DFT results

Calculations on the loss of CO from Ru(C4H6)(CO)2 to give Ru(C4H6)(CO) in the gas phase (ligand: butadiene) with B2GP-PLYP-D3(BJ)//ωB97X-D3(BJ) (remark: not checked against measurements) yield a ΔE_diss(0 K) of 2.05 eV.
Calculations on the gas-phase diatomic ZrI dissociating to Zr + I with CCSD(T)//ωB97X-D3(BJ) (remark: not checked against measurements; includes a large, rough spin-orbit shift; a ground state's spin is unsure; an atom's spin-orbit lowering may be too small) yield a ΔE_diss(0 K) of 3.03 eV.
Calculations on the gas-phase dissociation MoF2Cl → MoF2 + Cl with r2SCAN-D4//ωB97X-D3(BJ) (remark: not checked against measurements) yield a ΔE_diss(0 K) of 4.21 eV.
With B2GP-PLYP-D3(BJ)//ωB97X-D3(BJ), we obtain for the gas-phase dissociation Ru(CO)(CNMe) → Ru(CO) + CNMe (CNMe: methyl isocyanide) (remark: not checked against measurements; a ground state's spin is unsure) a ΔE_diss(0 K) of 2.17 eV.